Calculated properties

We ran PBEsol on MoFeGa (space group Imm2) (up-up-down spin configuration) and found that its a-axis lattice constant is 2.821 Å, its b is 2.824 Å, its unit-cell edge length c is 9.673 Å, its ρ_calc is 9.546 g/cc and its avg. NN distance r_NN is 2.483 Å. We ran r²SCAN+D4 on CF4 phase II and found that its CBM effective mass is 0.67 mₑ. We ran PBEsol+DMFT on TiHf2VO8 (space group C222) (under biaxial strain of +2% in the (100) plane) and found that its calculated band-gap energy is 0.36 eV. We ran mBEEF on AgPtIn3 (space group P2/m) and found that its calculated band-gap energy is 0.00 eV. We ran HSE12s on Nb3Ru4In (space group R-3m) (-1.5% biaxial strain in the (0001) plane) and found that its average volume per atom is 15.3 A^3/atom. We ran PBEsol on Ba2Sr2TiGeS8 (space group Pm) (remark: doubtful) and found that its m_h* (harmonic average over directions) is 0.785 mₑ. When C7H3BrN4 (space group P21) (at p = 1.5 GPa) is calculated with rVV10 (remark: doubtful: the cell isn't fully relaxed), the m_h* (harmonic average over directions) is 1.406 mₑ. When Hg2SnSiP4 (space group I-4) is calculated with MS2 (remark: doubtful: it includes the strain energy of another functional's geometry), the ΔE_f is 0.00 eV atom⁻¹. When TaW5Mo4 (space group P4/mmm) (under biaxial strain of +1.5% in the (001) plane) is calculated with PBEsol, the reflectivity R(λ = 589 nm) is 58.47 %, the refractive index at 589 nm is 3.860, the imaginary refractive index (589 nm) is 3.683, the refractive index at 193 nm is 1.073 and the imaginary refractive index (193 nm) is 3.171. We ran PBEsol on PdNiSn4 (space group P4/mmm) (+0.75% uniaxial strain along [001]) and found that its electronic density of states near the Fermi level (within about 0.2 eV) is 0.409 states/eV per atom, its strain energy is 0.302 meV per atom and its uniaxial stress (+ tensile, − compressive) is 0.744 GPa. We ran MACE-MPA-0 (machine-learned potential) on Nb2VW (space group P4/mmm) and found that its incompressibility is 195 GPa. We ran PET-OMat-S (machine-learned potential) on MgZn5Se2Te4 (space group P3m1) (+1.5% uniaxial strain along [1-100]) and found that its average volume per atom is 28.5 A^3/atom.